Simulation summary

We ran DD-PBE0 on HSE06 geometries on substitutional Tc on the Zr site in monoclinic zirconium(IV) oxide (q = +2, S = 1/2, approximately C1 symmetry) and found that its net spin magnetization summed over all O sites is 0.19 electrons, its net spin magnetization summed over all Tc sites is 0.79 electrons and its net spin magnetization summed over all Zr sites is 0.02 electrons.